At the RPBE ΔSCF on r²SCAN+rVV10 geometries level, a surface Co atom (bonded to H and 9 Co, and to Si of the adsorbate; 0.1 Å above the adsorbate-free surface's top heavy atom) beside the adsorbed product of the step SiH2Cl* → SiH2* + Cl* (earlier: SiH2Cl2 dissociates at its bond to Cl) on uncovered (0001) face of cobalt (adsorbate coverage of 1.19 per nm²) (remark: its lab check passed, but had no case like this; the product may have lower forms; about the mean of a spin-split line) shows an E<sub>B</sub>(Co 2p3/2) − E<sub>B</sub>(substrate Co 2p3/2) of 0.00 eV.